Calculated properties

We ran LAK on Pb8Se3Te2S3 (P2/m) and found that its volume is 32 Å³ per atom.